Computed values

Formula & Symmetry & Case & Functional & Remark & Result \\
\hline
Sn3GeSi2 & Cm, monoclinic & - & HSE06 & doubtful & computed smallest direct gap 0.253 eV \\
Cu2CaSrAs2 (11-20) & P-3m1, trigonal & 8.3 Å film & HSE06 & - & mean distance to the nearest neighbour 2.578 Å; distance between the film's outermost nuclei 6.375 Å; shortest distance between two atoms 2.332 Å \\
Ba2SiO2S2 & P2_1/m, monoclinic & - & PBEsol & - & lowest optical phonon at the zone centre (negative if imaginary) 53.08 cm⁻¹ \\
LaK3F6 (010) & C2/m, monoclinic & 10.0 Å film & SevenNet-l3i5 (machine-learned potential) & - & surface energy 0.27 J/m² \\
Al2In5PAs6 & Imm2, orthorhombic & neutral As vacancy defect (site 1 of 6), 28-atom cell, from the pure elements & HSE06 & doubtful: it includes the strain energy of another functional's geometry & defect formation energy 4.11 eV \\
InTiHfN (10-10) & P-3m1, trigonal & 8.2 Å film & optB88-vdW & - & density of states within about 0.2 eV of the Fermi level 0.846 states/eV per atom \\
Al3N2As & P3m1, trigonal & - & r²SCAN & - & lattice constant a 3.371 Å; lattice constant c 16.83 Å \\
Ga2HfY2 (100) & P4/mbm, tetragonal & 10.9 Å film & PET-OMAD-S (machine-learned potential) & - & surface energy 1.47 J/m² \\
SnZn4GeO8 & I-4m2, tetragonal & substitutional Cd impurity at the Zn site, 1 in 8 & SOGGA & - & substitution energy 1.06 eV \\
Al3Ag2 (10-11) & R-3m, rhombohedral & 7.6 Å film & r²SCAN & - & mean distance to the nearest neighbour 2.679 Å; distance between the film's outermost nuclei 6.641 Å; shortest distance between two atoms 2.632 Å \\
GaBaGeH (11-20) & P3m1, trigonal & 6.5 Å film & HISS+SOC & - & ionization potential 4.01 eV \\
BiCdCsBr6 & P312, trigonal & substitutional In impurity at the Cd site, 1 in 6 & PBEsol & - & computed widest gap near the Fermi level 1.907 eV; computed gap between filled and empty levels 0.232 eV \\
In5Zr2Mg & Pbam, orthorhombic & substitutional Pb impurity at the In site (site 2 of 3), 1 in 20 & r²SCAN & - & density of states within about 0.4 eV of the Fermi level 0.429 states/eV per atom \\
Ga4BAs4Sb (11-20) & R3m, rhombohedral & 5.9 Å film & HSE06 & doubtful: it includes the strain energy of another functional's geometry & surface energy 0.46 J/m² \\
HfRhCoGa & F-43m & (110) surface, 8.6 Å film & PBEsol & - & density of states within about 0.2 eV of the Fermi level 0.561 states/eV per atom; largest spin moment on one atom 0.000 μB \\
W2Ta3C5 (010) & Immm, orthorhombic & 4.4 Å film & HSE06 & - & work function 3.42 eV \\
Zr3Sr2O8 (110) & C2/m, monoclinic & 5.6 Å film & r²SCAN & - & surface energy 1.08 J/m² \\
CuAg2FrSe2 & C2/m, monoclinic & neutral Fr vacancy defect, 24-atom cell, from the pure elements & PBEsol & - & defect formation energy 3.13 eV \\
BiHfMg & - & slab cut parallel to the (100) plane, about 11 Å thick ({110} on the underlying tetragonal axes), with Hg for the outermost Mg & HISS & - & computed band gap 0.00 eV \\
Sn2CdZnPb4Te8 & I4/mmm, tetragonal & - & LDA & doubtful: it includes the strain energy of another functional's geometry & energy of formation -0.22 eV per atom \\
K3H2GeNO3 & P-1, triclinic & neutral H vacancy defect (site 2 of 2), 40-atom cell & PBEsol0 & - & computed widest gap near the Fermi level 3.441 eV; computed gap between filled and empty levels 3.441 eV; net spin moment of the cell 1 μB; largest spin moment on one atom 0.293 μB \\
Ti2VC3 & I4/mmm & (100) surface, 7.5 Å film & PBEsol & - & work function 4.06 eV \\
Cu2HfTe3 & C2/m & - & r²SCAN & doubtful: it includes the strain energy of another functional's geometry & energy of formation -0.55 eV per atom \\
NaAgF4 & Fmmm & Mg substituting for Na, 1 in 4 & r²SCAN & - & lattice constant a 7.685 Å; lattice constant b 7.594 Å; lattice constant c 10.29 Å; mean distance from the doped site to its 8 nearest neighbours 2.157 Å; change in volume per atom -3.932 % \\